First-principles data

According to r2SCAN, tetragonal Sr2Ho3Ir4Ge4Si6 (P4/mbm, #127) (face: (0 0 1)) has an average surface energy of the equilibrium crystal shape of 1.35 J m-2, an area fraction of the dominant facet family in the Wulff shape of 18 %, an equilibrium crystal shape (ECS) flatness of 1.07, an equilibrium crystal shape (ECS) elongation of 1, a sphericity of the equilibrium crystal shape of 0.97 and a nanoparticle formation energy (size 5 nm) of -0.602 eV per atom.
According to r²SCAN+rVV10, Na2Sr7O8 (P-3m1) has a modulus of rigidity (G) of 56 GPa and a tensile modulus of 139 GPa.
At the HSE06 level, kotoite-type cadmium orthoborate shows a calculated energy gap of 3.22 eV.
At the r2SCAN level, trigonal Al2TeO6 (P-31m, #162) shows an ε∞ (r2SCAN) of 3.74.
At the r2SCAN level, orthorhombic CaTi5O11 (Pnma, #62) shows a heat of formation of -3.36 eV per atom.
At the r2SCAN level, Cs5In(CN2)3 (P1) shows a heat of formation of -0.47 eV per atom.
According to r2SCAN, orthorhombic Cu24Al7Sb (Imm2, #44) has a heat of formation of -0.16 eV per atom.
At the r²SCAN+U level, triclinic Mg4CoV3P16O48 (P-1, #2) shows a calculated energy gap of 1.27 eV.
According to r2SCAN, the (001) surface of TiSi39C40 (Pm) (remark: may be polar) has a γ_surf of 3.67 J m-2.
According to HSE06, triclinic Tl2Ti4O9 (P-1, #2) has a calculated energy gap of 3.72 eV.
According to r²SCAN+U+rVV10, rhombohedral Ti2GeF12 (R-3, #148) (spin polarization neglected) has a heat of formation of -3.24 eV per atom.
At the r2SCAN level, the (001) surface of CsLaIr4Si4 (P4/mmm) (another cut) shows a γ_surf of 0.52 J m-2.